Within PBEsol, the neutral point defect V_Mn in MnFeCoSi in F-43m (32-site supercell) is found to have a D(E) averaged from about 0.4 eV below to about 0.4 eV above EF of 0.872 states/eV per atom, a spin polarization near the Fermi level of 19.29 %, a total magnetization of the cell of 30.07 μB and a maximum site-projected spin moment of 2.561 μB.

Within LDA, a sheet of CrSBr in Pmmn (2 layers) is found to have a cleavage energy of 0.16 J/m2.